Mo4S3SeTe4 (P3m1), +1.6% (0001) biaxial strain
functional: rVV10
volume: 23.1 Å³/atom

CdFr2H4 (I4/mmm)
functional: DFT (PBEsol)
volume: 20.2 Å³/atom

Ti5W (R32)
functional: EAM (force field)
volume: 17.7 Å³/atom

ScNa2SbTe4 (P2/m)
functional: DFT (PBEsol)
compression modulus: 33 GPa

HgCu2GeSSe3 (Cm)
functional: DFT (r2SCAN)
lattice parameter a: 8.076 angstrom
cell parameter along the b axis: 8.104 angstrom
length of lattice vector c: 6.766 angstrom
volumetric mass density: 6.218 g/cc
mean distance to the closest neighbouring atom: 2.362 angstrom
conventional unit-cell parameter β: 126.2 deg

Ta2BaAs2O11 (R-3m), +1.2% (11-20) biaxial strain
functional: DFT (r2SCAN)
volume: 15.8 Å³/atom

ZnNiCo2N (P4/mmm)
functional: SCAN
remark: doubtful: the cells may be in different spin or electronic states, so their differences needn't come from the stated change
density of states within about 0.2 eV of the Fermi energy: 0.227 states/eV per atom
spin polarization near the Fermi level: -1.71 %
maximum local spin moment: 1.369 μB

Sc3Cu3SiSe8 (P-4), -2.4% (001) biaxial strain
functional: r2SCAN+SOC
volume: 24.3 Å³/atom

AlBr2 (C2/m)
functional: PBEsol+D4
remark: doubtful: it relaxed to a cell whose proportions differ from the given one's by over 8%
volume: 30.1 Å³/atom

Pb2GeSSe5 (P3m1), fixed Sn2GeSSe5 cell
functional: r2SCAN+rVV10
remark: without LO-TO splitting
maximum zone-center phonon frequency (no LO-TO splitting): 318 cm⁻¹

w-BN (P63mc), -3% uniaxial strain along [11-20]
functional: MN15-L
calculated VBM–CBM gap: 5.24 eV
measured: unstrained BN (hexagonal (α-BN), P63/mmc): band gap 6.0 eV (approximate)

Ca3NAs (P63/mmc)
functional: hybrid DFT (HSE06)
lowest ω_opt(Γ) (< 0 if imaginary): 21.00 cm⁻¹

wurtzite-derived BeSiN2, -1.6% (001) biaxial strain
functional: DFT (r2SCAN)
ΔE vs. the undeformed cell: 8.469 meV atom⁻¹
average in-plane stress (tensile positive): -10.50 GPa

Sn2WZrSe3S5 (P1)
functional: DFT (r2SCAN)
remark: doubtful: the cell and its end members may not have kept one structure
energy of mixing ΔE_mix (reference states: ZrWSn2S8 and ZrWSn2Se8, both in space group C2/m): -8.824 meV atom⁻¹

CuMnN (P4/nmm), under 12 GPa
functional: hybrid DFT (HSE06)
remark: doubtful: it relaxed to a cell whose proportions differ from the given one's by over 8%
volume: 10.0 Å³/atom

211 MAX phase AlTa2C
functional: SCAN
density of states within about 0.2 eV of the Fermi energy: 0.311 states/eV per atom

MgHg2Zn2S5 (Imm2)
functional: DFT (PBEsol)
lowest ω_opt(Γ) (< 0 if imaginary): 18.68 cm⁻¹

Sr2AlTaO6 (C2/m)
functional: DFT (PBEsol)
remark: doubtful
directional harmonic mean hole mass ⟨1/mh*⟩⁻¹: 1.177 m0

MgLaRhSi2 (I-4m2)
functional: DFT (r2SCAN)
E_f: -0.78 eV per atom

PtRu (P4/mmm)
functional: DFT (PBEsol)
remark: without LO-TO splitting
maximum zone-center phonon frequency (no LO-TO splitting): 211 cm⁻¹

HgPtTi (P4/nmm), [100], [001] shear strain component = +2.4%
functional: DFT (r2SCAN)
mean distance to the closest neighbouring atom: 2.736 angstrom
min. Pt–1NN distance: 2.619 angstrom
largest Pt–ligand distance in the first coordination shell: 2.971 angstrom

Bi3SbS4Br4 (P1)
functional: r2SCAN+D3(BJ)
volume: 27.9 Å³/atom

SnTiBa2Se6 (Fm-3m)
functional: SCAN
remark: doubtful: it includes the strain energy of another functional's geometry
E_f: -1.25 eV per atom

NiCuLa3 (Cmcm)
functional: DFT (r2SCAN)
volume: 26.5 Å³/atom